DFT results

r2SCAN meta-GGA run on palladium tin germanide Pd₃Sn₂Ge (P2₁/c) finished: bulk modulus K = 117 GPa
r2SCAN meta-GGA run on Pr2Y3Pt3 (P-421c) finished: formation energy = -0.99 eV atom⁻¹
r2SCAN meta-GGA run on Lu3Sc2N4 (R-3m), no spin finished: bulk modulus K = 144 GPa
r2SCAN+rVV10 run on Be₂InAsTe₂ (Cc) finished: average volume per atom = 24.1 Å³ per atom
r2SCAN meta-GGA run on MoNF (Pmma) finished: formation energy = -1.33 eV atom⁻¹
r2SCAN, against HSE06's band edges run on Ba₂MgH₂O₂ (I4/mmm), Ba-site K (KBa) finished: donor level below the CBM = 2.28 eV, acceptor transition level relative to the valence band maximum = 2.05 eV, depth ΔE of the deepest defect level from the closer of Ec and Ev = 2.05 eV
r2SCAN meta-GGA run on praseodymium rhodium mercury boride PrRh₄Hg₂B₂ (P6/mmm) finished: density = 11.02 g/cm^3, energy relative to the most stable decomposition products = -7 meV atom⁻¹, N(EF) = 0.32 per eV per atom
r2SCAN meta-GGA run on LuSc7RuPd5CuAu (P4/nmm) finished: average volume per atom = 18.1 Å³ per atom
a learned potential, on a structure that the potential relaxed and DFT didn't run on Lu-Sc-Al compound LuScAl (P4mm) finished: mean atomic volume of the structure optimised with a machine-learned potential and not with DFT = 22.39 Å³ per atom, formation energy from a machine-learning potential on its own relaxed structure without DFT relaxation = -0.295 eV atom⁻¹, MLIP energy above competing phases (MLIP-relaxed structure, no DFT relaxation) = 47 meV atom⁻¹
r2SCAN+rVV10 run on RbAgZrTeSe₂ (Cmcm), (010) face finished: WF = 1.95 eV
HSE06 hybrid DFT run on brookite TiO2 (Pbca) finished: magnetization M = 0.00 μ_B/atom
r2SCAN+rVV10 run on potassium strontium nickel germanide KSr₂Ni₅Ge₅ (Amm2) finished: formation energy = -0.35 eV atom⁻¹
r2SCAN meta-GGA run on Ca3MgTe4 (I4/mmm) finished: magnetization M = 0.00 μ_B/atom
r2SCAN meta-GGA run on Be2Sn3Se3S3Cl4 (P-1), no spin finished: calculated band gap = 1.26 eV
r2SCAN meta-GGA run on Rb2ZnSnO4 (C2221) finished: average volume per atom = 18.3 Å³ per atom
r2SCAN meta-GGA run on Sr15AcBiCr15O64 (P-4) finished: density = 4.38 g/cm^3, energy relative to the most stable decomposition products = 28 meV atom⁻¹, cohesive energy of the solid = 5.26 eV atom⁻¹
r2SCAN meta-GGA run on BaTiW₂₉Al₄Ge₂B₃₂ (P2/m) finished: density = 13.07 g/cm^3, energy relative to the most stable decomposition products = 28 meV atom⁻¹, cohesive energy of the solid = 7.02 eV atom⁻¹, N(EF) = 0.29 per eV per atom
r2SCAN meta-GGA run on Ti₂GaGeC (P2₁/m), (10-2) face finished: specific surface energy = 1.65 J m-2
r2SCAN meta-GGA run on chalcopyrite BeSnAs₂, (102) face finished: specific surface energy = 0.87 J m-2
r2SCAN, against HSE06's band edges run on LiAlSi₂N₄ (Pbca), N-site C (CN) finished: dopant acceptor level above the VBM = 0.94 eV, depth ΔE of the deepest defect level from the closer of Ec and Ev = 0.94 eV
r2SCAN meta-GGA run on thulium silver selenide TmAgSe₂ (Pnma) finished: shear modulus G = 25 GPa, modulus of elasticity = 66 GPa
r2SCAN meta-GGA run on La(SeO₃)F (P2₁/c), (100) face finished: specific surface energy = 0.48 J m-2
HSE06 hybrid DFT run on SrCaFeAlO5 (P212121) finished: calculated band gap = 3.22 eV
r2SCAN meta-GGA run on SrZnGe (P63/mmc) finished: average energy of a set of vacancies = 1.90 eV